Computed values

| formula | symmetry | method | remark | energy of mixing from CdPTe3 and CdAsTe3 in the C2/m structure [meV/atom] |
|---|---|---|---|---|
| Cd2AsPTe6 | #8 | DFT-LDA | doubtful: it includes the strain energy of another functional's geometry | 3.620 |